DFT results

1. Sc₂TaNbN₄ (P6̄m2), (112̄0)-oriented surface, film thickness 7.7 Å: DFT-PBE workfunction 3.42 eV
2. Ag5CuSn2 (Pm): PBE+D3(BJ) (remark: doubtful: it includes the strain energy of another functional's geometry) formation energy from the elements -0.01 eV/atom
3. ScGe₂SbTe₅ (P3m1), neutral antimony-site vacancy (V_Sb), 36-atom simulation cell: DFT-HSE06 (remark: doubtful: the moment doesn't fit the electron count, so bands are partly filled on this k-mesh) theoretical maximum gap around the Fermi energy 0.641 eV, theoretical E_gap (HOMO-LUMO) 0.000 eV, total spin magnetic moment of the cell 2.497 μB, maximum local spin moment 0.195 μB
4. MoB₄ (Immm), (110)-oriented surface, film thickness 10.1 Å: DFT-PBE (remark: doubtful: it includes the strain energy of another functional's geometry) surface energy per unit area 1.99 J/m2
5. Pd₆SiGe₂ (P3): MACE-MPA-0 (machine-learned potential) V/N 15.2 Å3/atom
6. FeB4 (Pnnm): DFT-PBE (remark: doubtful: it includes the strain energy of another functional's geometry) formation energy from the elements -0.17 eV/atom
7. In₃Al₃P₃SbAs₂ (Pm): DFT-PBE formation energy from the elements -0.33 eV/atom
8. B20 CoSi (P213): DFT-HSE06 theoretical E_gap (HOMO-LUMO) 0.000 eV
9. Ru₂B₃ (P6₃/mmc): DFT-PBEsol electronic DOS in a window of about ±0.2 eV centered on the Fermi energy 0.204 states/eV per atom
10. theta-TaN (P-6m2), (11-20) surface, 13.3 Å film: DFT-PBE mean NN distance 2.185 Å, slab thickness between the outermost nuclei 11.63 Å, closest atom–atom distance 2.063 Å
11. Hf₂ZrS₆ (C2/m), sheet, 1 layer thick: PBE+D3(BJ) hole effective mass (harmonic mean over directions) 0.254 m0
12. GeSiO₄ (P2₁/c), (001)-oriented surface, film thickness 9.4 Å: DFT-PBE ionization potential 7.12 eV
13. GeSiN₂O, (100) film, roughly 10 angstroms thick, using the ordered phase's crystallographic axes, outermost nitrogen atoms replaced by antimony: PBE0@PBE theoretical smallest valence-to-conduction band gap at the same k-point 2.730 eV
14. HfS2, I substituting for S in a sheet, 1 in 24: DFT (LDA) (remark: doubtful) workfunction 5.35 eV
15. W₅Mo (Cmmm), (010)-oriented surface, film thickness 6.8 Å: EAM (force field) surface energy per unit area 2.50 J/m2
16. In3Sn (Cmmm): DFT-r2SCAN electronic DOS in a window of about ±0.4 eV centered on the Fermi energy 0.432 states/eV per atom